Calculated properties

formula	space group	method	remark	energy relative to the composition-weighted average of Ga4AlN5 and Ga4AlAs5 in their I-4 forms [meV atom⁻¹]
AlGa4As3N2	#5	r2SCAN+D4	doubtful: it includes the strain energy of another functional's geometry	178.0